Calculated properties

Within PET-OMat-S (machine-learned potential), hexagonal IrCo₂Ni (P6̄m2) is found to have a volume of 12.1 Å³ per atom.
Within r2SCAN, Mg3BiPAs2 (P-6m2) (at 0.5 GPa) is found to have a volume of 29.1 Å³ per atom.